First-principles data

[r2SCAN meta-GGA] Ag2CdGeS4 in Pmn21: hole mass (along a) = 0.41 m_e, hole mass (along b) = 2.2 m_e, hole mass (along c) = 2.3 m_e
[r2SCAN+rVV10] Ag1 Br4 Cu1 in C2/c, no. 15: formation energy = -0.35 eV per atom
[r2SCAN meta-GGA] La2 N5 V2 in C2/m, no. 12: interband ε2 (3 eV) = 8.9, interband ε2 (5 eV) = 8.5
[r2SCAN+rVV10] C2H16N4O18P2U2 in P-1: formation energy = -1.28 eV per atom
[r2SCAN meta-GGA] Rb3NpF7 in Cm: volume = 21.4 Å³ per atom
[r2SCAN meta-GGA] Ga4 Ni1 Y1 in Cmcm, no. 63: interband ε2 (3 eV) = 18, interband ε2 (5 eV) = 7.9
[r2SCAN meta-GGA] Cd1 Ce1 Ni4 in F-43m, no. 216: field gradient Vzz (Ce) = 0.00 ×10²¹ V/m², field gradient Vzz (Ni) = -3.72 ×10²¹ V/m², field gradient's asymmetry (Ni) = 0.00, quadrupole coupling size (Ni) = 14.6 MHz, highest NQR line (Ni) = 7.29 MHz, field gradient Vzz (Cd) = 0.00 ×10²¹ V/m²
[r2SCAN+rVV10] C24H16FeN10Se2 in P-1, no. 2: formation energy = 0.08 eV per atom
[r2SCAN meta-GGA] Cr1 La1 N2 in Cmce, no. 64: calculated band gap = 0.00 eV
[r2SCAN+rVV10] La4 Sb5 Sr1 in Immm, no. 71: states at the Fermi level = 0.50 per eV per atom
[r2SCAN meta-GGA] Ni1 Si3 Y2 in P6/mmm, no. 191: unscreened plasma energy of free electrons = 3.36 eV, least unscreened plasma energy over polarisations = 3.16 eV, lowest plasmon = 15.88 eV, sunlight absorbed by an opaque piece = 51 %, daylight through a 10 nm film = 28 %, width of hyperbolic range = 0.00 eV
[r2SCAN+rVV10] Cl3 Cs2 Na1 in Cmcm, no. 63: electron density of states mass = 0.44 m_e, effective density of conduction states at 300 K = 7.3e+18 per cm³, distance to the next conduction band = 0.64 eV, hole mass = 2.7 m_e, hole density of states mass = 4.9 m_e, effective density of valence states at 300 K = 2.7e+20 per cm³
[r2SCAN+rVV10] Na3 Te6 Th2 Tl1 in C2/m, no. 12: formation energy = -1.20 eV per atom
[r2SCAN meta-GGA] Ag4 Y1 Zn1 in C2/m, no. 12: resistivity times mean free path along worst axis = 25.7 ×10⁻¹⁶ Ω m²
[r2SCAN meta-GGA] Au2 Pt1 Y1 in I-4m2, no. 119: nearest neighbours (Pt–Au) = 2.94 Å, nearest neighbours (Y–Au) = 2.94 Å
[r2SCAN meta-GGA] Pt1 Ru5 Sc6 in Immm, no. 71: states at Fermi level with spin-orbit coupling = 0.52 per eV per atom, cohesive energy with spin-orbit coupling = 5.71 eV/atom
[r2SCAN meta-GGA] Ac3Cu2GaO9 in P-3m1: magnetic moment = 0.00 μB per atom
[r2SCAN meta-GGA] Ba1 H6 N3 Rb1 in C2/c, no. 15: gap slope with pressure = 131 meV/GPa, calculated gap slope with log volume = -2.11 eV, calculated least direct gap slope with log volume = -2.30 eV, hydrostatic bulk modulus = 16.2 GPa
[r2SCAN + SOC] CsCd(NO2)3 in R3: r2SCAN gap with the coupling = 2.80 eV
[r2SCAN shifted to the HSE06 gap] Li2AgF4 in C2/c: onset of direct absorption at 1 per μm = 3.15 eV, calculated onset above band gap = 0.04 eV, onset of direct absorption at 10 per μm = 3.15 eV, direct absorption at 589 nm = 0.00 per μm, efficiency of an ideal solar cell 0.5 μm thick by direct absorption = 0.8 %
[r2SCAN meta-GGA] B6 Ta1 Ti2 in P6/mmm, no. 191: states at the Fermi level = 0.22 per eV per atom
[r2SCAN meta-GGA] Cr1 Mg2 Pt9 in P4/mmm, no. 123: shear modulus = 89.9 GPa, Young's modulus = 237 GPa, Poisson ratio = 0.32, density = 17.1 g/cm³, hydrostatic bulk modulus = 213 GPa, universal anisotropy index = 0.35
[r2SCAN+rVV10] NbRuTe4 in Pmn21: nearest neighbours (Ru–Te) = 2.66 Å, nearest neighbours (Nb–Te) = 2.67 Å
[r2SCAN meta-GGA] Mn1 Pd3 Ti8 in P4/mmm, no. 123: volume = 15.8 Å³ per atom